Calculated properties

Task: estimate the revTPSS result for Co2ZnMnSe4 (P-42m, No. 111) (remark: doubtful: it includes the strain energy of another functional's geometry).
Answer: energy relative to the composition-weighted average of MnCo3Se4 and MnZn3Se4 in their P-43m forms 45.20 meV/atom